cubic LiZrPdIn in F4̄3m
functional: PBEsol
effective mass of electrons: 0.90 m₀

hexagonal AsSCl in P6₃mc
functional: LDA
remark: without LO-TO splitting
top zone-centre optical mode: 355 1/cm

orthorhombic Ga₂Al₃N₅ in Imm2
functional: PBEsol
average volume per atom: 10.8 Å^3/atom

cubic SrCaSc₄O₈ in F4̄3m
functional: r²SCAN+D3(BJ)-ATM
wavenumber of the lowest-lying optical phonon at the Brillouin zone centre (negative if imaginary): 156.8 1/cm
relative permittivity εr (electronic contribution, averaged over directions): 3.807
directionally averaged long-wavelength refractive index: 1.951
double refraction (ne − no): 0.000